According to r²SCAN with semicore states, an O atom (bonded to 1 In and 2 Ga at 1.85 to 2.13 Å) in amorphous phase of In-Ga-Zn-O with 4:1:1 cation stoichiometry (defect-free, quenched sample 1) (remark: such values missed their lab check; a learned potential made the glass) has a NQCC C_Q for ¹⁷O of 5.36 MHz.
According to r²SCAN with semicore states, an O atom (bonded to 3 In at 2.06 to 2.13 Å) in amorphous InGaZnO4 cooled from the melt at 270 K/ps (defect-free, quenched sample 2) (remark: such values missed their lab check; a learned potential made the glass) has a NQCC C_Q for ¹⁷O of 3.54 MHz.